Simulation summary

[HSE06 hybrid DFT] hexagonal GaN, Mg_Ga–F_i, charge -1, spin 1/2, about Cs symmetry: total spin-up minus spin-down population of the F atoms = 0.07 electrons, total spin-up minus spin-down population of the Ga atoms = -0.01 electrons, total spin-up minus spin-down population of the Mg atoms = 0.00 electrons, total spin-up minus spin-down population of the N atoms = 0.94 electrons
[binary-encounter-Bethe (BEB) theory on Hartree-Fock orbitals with an ωB97M-V threshold] gaseous Ni(PMe3), name: (trimethylphosphine)nickel (remark: not checked against measurements; its ionization threshold is unsure; a ground state's spin is unsure): Maxwellian electron-impact ionization rate coefficient at Te = 2 eV = 2.9e-15 m³/s, Maxwellian electron-impact ionization rate coefficient at Te = 3 eV = 1.1e-14 m³/s, Maxwellian electron-impact ionization rate coefficient at Te = 5 eV = 3.7e-14 m³/s, Maxwellian electron-impact ionization rate coefficient at Te = 10 eV = 1.4e-13 m³/s